First-principles data

gas-phase reaction InH2(NMe2) → InH2 + NMe2 | PBE0-D3(BJ) (remark: not checked against measurements) | bond-breaking enthalpy at 298 K 253.0 kJ mol⁻¹ | ΔS$_{rxn}$ at 298 K and 1 bar 175 J/(mol K)